First-principles data

When Nd2Mn3Sb4S12 in P-1 is calculated with r2SCAN, the elastic tensor component C44 is 28.0 GPa, the elastic tensor component C55 is 23.5 GPa, the elastic tensor component C66 is 26.9 GPa, the elastic tensor component C14 is 0.7 GPa, the elastic tensor component C15 is -14.0 GPa and the elastic tensor component C16 is -2.4 GPa.
We ran r2SCAN+SOC on C7H8CuIN2O2 in P-1 and found that its r2SCAN band gap with spin-orbit coupling is 1.32 eV.
When Cu₂OF₂ in Fddd, no. 70 is calculated with r2SCAN, the formation energy from the elements is -1.34 eV atom⁻¹.
We ran r2SCAN on CaPdVO₅ in P1̄, no. 2 and found that its me* along c is 0.21 m_e and its effective mass of electrons at an angle of 18° to the crystallographic b axis is 22 m_e.
We ran r2SCAN on Rh₆IrZn in C2/m, no. 12 and found that its mean Bader effective charge QB of Rh is -0.06 e, its mean Bader effective charge QB of Ir is -0.15 e and its mean Bader effective charge QB of Zn is 0.49 e.
We ran r2SCAN on Sr₂RhF₇ in P2₁/c, no. 14 and found that its mean Bader effective charge QB of Sr is 1.74 e, its mean Bader effective charge QB of Rh is 1.65 e and its mean Bader effective charge QB of F is -0.73 e.
We ran r2SCAN on SrMg6Sn2 in P4/mmm and found that its ⟨V_Bader⟩(Sr) is 21.9 Å³, its ⟨V_Bader⟩(Mg) is 18.1 Å³ and its ⟨V_Bader⟩(Sn) is 50.9 Å³.
We ran r2SCAN on BaAl₃Si in I4mm, no. 107 and found that its ⟨V_Bader⟩(Ba) is 25.9 Å³, its ⟨V_Bader⟩(Al) is 17.9 Å³ and its ⟨V_Bader⟩(Si) is 32.9 Å³.
When BaCa₂Mg₃ in P4/mmm, no. 123 is calculated with r2SCAN, the reflectance at 450 nm is 57 %, the reflectance at 550 nm is 64 %, the reflectance at 633 nm is 59 % and the reflectance at 650 nm is 59 %.
When C₆H₆N₂OS₂ in P2₁, no. 4 is calculated with r2SCAN+rVV10 shifted to the HSE06 gap, the static index of refraction (electronic only) is 1.94, the high-frequency dielectric constant ε∞ is 3.76, the index of refraction n for 589 nm light is 2.06, the long-wavelength birefringence is 0.434, the birefringence at a wavelength of 589 nm is 0.582 and the absorption threshold for vertical transitions at α = 1 μm⁻¹ is 2.68 eV.
When SrAgCuSe₂ in C2/m, no. 12 is calculated with r2SCAN shifted to the HSE06 gap, the principal refractive index at 589 nm (11° from a) is 2.87, the index of refraction for b-polarized light (589 nm) is 3.09 and the index of refraction at 589 nm for light polarized 40° from the c-axis is 3.08.
We ran r2SCAN+rVV10 on CsRb₃Na₂I₆ in C2/m, no. 12 and found that its mean Bader effective charge QB of Cs is 0.78 e, its mean Bader effective charge QB of Rb is 0.82 e, its mean Bader effective charge QB of Na is 0.88 e and its mean Bader effective charge QB of I is -0.84 e.
When BaCoIrAs₂ in I4̄m2, no. 119 is calculated with r2SCAN (remark: metallic, and in good metals electrons carry most of the heat), the ratio of bulk to shear moduli (K/G) is 2.18, the longitudinal speed of sound is 3.77 km/s, the transverse acoustic velocity is 2.01 km/s, the average elastic wave velocity vm is 2.25 km/s, the Debye temp. is 242 K and the minimum phonon thermal conductivity is 0.57 W/(m·K).
We ran r2SCAN on Ti₄CuGa₅ in P4/m, no. 83 and found that its imaginary part of the dielectric constant due to interband transitions at 3 eV is 14 and its imaginary part of the dielectric constant due to interband transitions at 5 eV is 17.
When TiAuSi₂ in Cmcm, no. 63 is calculated with r2SCAN, the density of states at the Fermi energy is 0.46 per eV per atom.
We ran r2SCAN on Sc2ZrCo in Cmcm and found that its mean ε2 over 800–2500 nm (interband only, no Drude term) is 37.